Simulation summary

corundum (alumina), fluorine–yttrium complex (F<sub>O</sub>–Y<sub>Al</sub>), charge 0, spin 1/2, about C1 symmetry, nucleus: O with 4 Al at 1.87 to 2.07 Å, 2.97 Å from the atom with the most spin / HSE06 (remark: this charge is never the stable one) / ¹⁷O HFC principal value A<sub>ii</sub> (lowest in magnitude) -61.4 MHz / oxygen-17 hyperfine interaction tensor eigenvalue with the middle absolute value -61.5 MHz / ¹⁷O HFC principal value A<sub>ii</sub> (greatest in magnitude) -75.2 MHz / A<sub>iso</sub>^core(¹⁷O) 2.43 MHz
cubic yttrium oxide (space group Ia-3, cubic), calcium–zirconium complex (Ca<sub>Y</sub>–Zr<sub>Y</sub>), charge +1, spin 1/2, on the Y site with 6 O at a mean 2.28 Å and the Y site with 6 O at a mean 2.28 Å, about C1 symmetry, nucleus: O with 3 Y at 2.30 to 2.54 Å and 1 Ca at 2.50 Å, with the most spin / HSE06 / ¹⁷O HFC principal value A<sub>ii</sub> (lowest in magnitude) 79.3 MHz / oxygen-17 hyperfine interaction tensor eigenvalue with the middle absolute value 80.7 MHz / ¹⁷O HFC principal value A<sub>ii</sub> (greatest in magnitude) -268 MHz / A<sub>iso</sub>^core(¹⁷O) 98.9 MHz